First-principles data

Calculations on a (001) slab of rubidium antimonide (RbSb) (P212121) (d_slab = 12.7 Å) with PBEsol yield a valence band maximum below the vacuum level of 2.29 eV.
With PET-MAD-S 1.6 (machine-learned potential), we obtain for scandium niobium boride (ScNb2B6) (P6/mmm) an atomic volume of 9.4 Å3/atom.
With evGW0@r²SCAN, we obtain for MgZn3S2TeSe (Pm) a calculated band gap of 2.71 eV.
With SevenNet-0 (machine-learned potential), we obtain for Ta incorporated on the Nb sublattice (Ta(Nb)) (site 2 of 3) in Nb3WSeTe7 (Cm) (1 of 9 replaced) (remark: doubtful: it includes the strain energy of another functional's geometry) an energy of substitution of 0.29 eV.
With r²SCAN, we obtain for a slab model of the (100) surface of bismuth aluminum oxide (BiAlO3) (film thickness ~8 Å, plane indexed on the ordered lattice, La replacing the outermost Bi atoms) a valence band maximum below the vacuum level of 5.81 eV.
With HSE03, we obtain for a (010) slab of indium aluminum arsenide (InAl2As3) (Cc) (d_slab = 6.2 Å) an electron affinity of 4.57 eV.
With PBEsol, we obtain for a neutral Sr-site vacancy (V(Sr)) in sodium strontium ruthenium oxide (NaSrRu2O6) (Pmc21) (40 atoms per supercell, pure elements as reference) (remark: doubtful) a formation energy E_f of 6.43 eV.
Calculations on a (010) slab of Mg2GeSiO6 (P21/c) (d_slab = 10.1 Å) with r²SCAN yield a surface energy γ of 1.54 J m⁻².
With r²SCAN, we obtain for the (100) surface of BaI4 (P-1) (23.0 Å film) a surface energy γ of 0.15 J m⁻².
Calculations on A7 Sb with AM05 (remark: doubtful: the k-mesh, or the interpolation on it, may be too coarse) yield a DOS within ~0.4 eV of EF of 0.160 states/eV per atom.
With LDA, we obtain for a neutral Ga-on-In antisite (site 2 of 3) in In3Ga2As4Sb (Cm) (30-atom cell, from the pure elements) (remark: doubtful: it includes the strain energy of another functional's geometry) a formation energy E_f of -0.01 eV.
Calculations on a (101) slab of calcium chloride (CaCl2) (P42/mnm) (d_slab = 6.9 Å) with HSE06 yield a mean NN distance of 2.660 angstrom, a slab thickness between the outermost nuclei of 5.564 angstrom and a minimum atomic pair distance r_min of 2.637 angstrom.